Simulation summary

Crystal & Space group & System & Method & Result & measured \\
\hline
rhombohedral Co$_{5}$Ga$_{2}$Ge$_{2}$ & R-3m, rhombohedral & - & r2SCAN meta-GGA & density 8.53 g cm⁻³; cohesive energy E$_{c}$ 4.15 eV per atom; total DOS at the Fermi energy 0.531 per eV per atom & - \\
hexagonal Hf$_{3}$CoCu$_{3}$Si$_{2}$ & P-62m, hexagonal & - & r²SCAN+rVV10 & density 10.54 g cm⁻³; energy relative to competing phases 103 meV/atom; cohesive energy E$_{c}$ 5.71 eV per atom; total DOS at the Fermi energy 0.50 per eV per atom & - \\
orthorhombic TaNiPt & Ama2, orthorhombic & - & r2SCAN meta-GGA & density 16.51 g cm⁻³; energy relative to competing phases 1 meV/atom; cohesive energy E$_{c}$ 6.68 eV per atom; total DOS at the Fermi energy 0.38 per eV per atom & - \\
tetragonal Ni$_{29}$Al$_{5}$P$_{5}$ & P4mm, tetragonal & - & r2SCAN meta-GGA & density 7.59 g cm⁻³; energy relative to competing phases 38 meV/atom; cohesive energy E$_{c}$ 4.80 eV per atom; total DOS at the Fermi energy 0.38 per eV per atom & - \\
rhombohedral YSiTe$_{3}$ & R-3, rhombohedral & - & r2SCAN meta-GGA & density 4.76 g cm⁻³; energy relative to competing phases 9 meV/atom; cohesive energy E$_{c}$ 4.04 eV per atom & - \\
tetragonal Ti$_{2}$Co$_{2}$Ga$_{10}$H & I4mm, tetragonal & nonmagnetic calculation & r2SCAN meta-GGA & density 7.14 g cm⁻³; cohesive energy E$_{c}$ 3.53 eV per atom; total DOS at the Fermi energy 0.325 per eV per atom & - \\
rhombohedral Ta$_{6}$Au$_{2}$C$_{3}$ & R-3m, rhombohedral & - & r2SCAN meta-GGA & density 15.73 g cm⁻³; energy relative to competing phases 6 meV/atom; cohesive energy E$_{c}$ 7.56 eV per atom; total DOS at the Fermi energy 0.27 per eV per atom & - \\
hexagonal Nb$_{2}$In$_{2}$C & P6$_{3}$/mmc, hexagonal & - & r2SCAN meta-GGA & density 7.99 g cm⁻³; cohesive energy E$_{c}$ 5.48 eV per atom; total DOS at the Fermi energy 0.417 per eV per atom & - \\
Mg3HfTi5O3N6 & I4mm & - & r2SCAN meta-GGA & density 5.87 g cm⁻³; energy relative to competing phases 42 meV/atom; cohesive energy E$_{c}$ 6.25 eV per atom; total DOS at the Fermi energy 0.23 per eV per atom & - \\
trigonal Li$_{3}$PtAg$_{5}$Sn$_{3}$ & P3m1, trigonal & - & r2SCAN meta-GGA & density 8.73 g cm⁻³; energy relative to competing phases 44 meV/atom; cohesive energy E$_{c}$ 3.15 eV per atom; total DOS at the Fermi energy 0.24 per eV per atom & - \\
orthorhombic Pt$_{2}$GeSb & Pmmn, orthorhombic & - & r2SCAN meta-GGA & density 12.76 g cm⁻³; cohesive energy E$_{c}$ 4.86 eV per atom; total DOS at the Fermi energy 0.462 per eV per atom & - \\
monoclinic Zn$_{9}$Se$_{8}$Cl$_{2}$ & Pm, monoclinic & - & r²SCAN+rVV10 & density 4.90 g cm⁻³; energy relative to competing phases 34 meV/atom; cohesive energy E$_{c}$ 2.96 eV per atom & - \\
CoPdSi & F-43m & - & DFT (PBEsol) & density 8.00 g cm⁻³; energy relative to competing phases 216 meV/atom; total DOS at the Fermi energy 0.58 per eV per atom & - \\
FeSi-type OsSi & P213 & - & r2SCAN meta-GGA & density 13.47 g cm⁻³; energy relative to competing phases -2 meV/atom; cohesive energy E$_{c}$ 6.77 eV per atom & density 13.71 g/cm³ (FeSi type) \\
triclinic Nb$_{3}$VO$_{6}$(SO$_{4}$)$_{4}$ & P-1, triclinic & - & r²SCAN+rVV10 & density 3.04 g cm⁻³; energy relative to competing phases 37 meV/atom; cohesive energy E$_{c}$ 5.35 eV per atom & - \\
rhombohedral Sc$_{3}$Hf$_{4}$N$_{8}$ & R-3m, rhombohedral & - & r²SCAN+rVV10 & density 9.05 g cm⁻³; energy relative to competing phases 110 meV/atom; cohesive energy E$_{c}$ 7.19 eV per atom; total DOS at the Fermi energy 0.07 per eV per atom & - \\
orthorhombic HgV$_{2}$O$_{6}$ & Pbca, orthorhombic & - & r²SCAN+rVV10 & density 6.37 g cm⁻³; energy relative to competing phases -22 meV/atom; cohesive energy E$_{c}$ 5.18 eV per atom & - \\
Ti4Re3Pd & P4/mmm & - & r2SCAN meta-GGA & density 11.79 g cm⁻³; cohesive energy E$_{c}$ 6.22 eV per atom; total DOS at the Fermi energy 0.576 per eV per atom & - \\
TiMnSi & P-62m & - & r2SCAN meta-GGA & density 5.08 g cm⁻³; energy relative to competing phases -92 meV/atom; cohesive energy E$_{c}$ 4.86 eV per atom; total DOS at the Fermi energy 0.44 per eV per atom & - \\
monoclinic LiCaYMg$_{3}$N$_{4}$ & Pc, monoclinic & - & r2SCAN meta-GGA & density 3.50 g cm⁻³; cohesive energy E$_{c}$ 4.29 eV per atom & - \\
Sm3InS6 & Pnnm & - & r2SCAN meta-GGA & density 5.60 g cm⁻³; energy relative to competing phases 20 meV/atom & - \\
tetragonal TiO$_{2}$ & I4/mmm, tetragonal & - & r2SCAN meta-GGA & density 3.73 g cm⁻³; energy relative to competing phases 44 meV/atom; cohesive energy E$_{c}$ 6.74 eV per atom & TiO2 (rutile, P42/mnm): density 4.26 g/cm³ (specific gravity), cohesive energy 458 kcal/mol \\
LiNbO3-type LiTaO$_{3}$ & - & - & r²SCAN+rVV10 & density 7.53 g cm⁻³; energy relative to competing phases -38 meV/atom; cohesive energy E$_{c}$ 6.66 eV per atom & density 7.454 g/cm³ (trigonal, 298 K, X-ray density) \\
tetragonal Ti$_{2}$Ir$_{2}$SnTe & P-4m2, tetragonal & - & r2SCAN meta-GGA & density 10.39 g cm⁻³; energy relative to competing phases -34 meV/atom; cohesive energy E$_{c}$ 5.66 eV per atom & - \\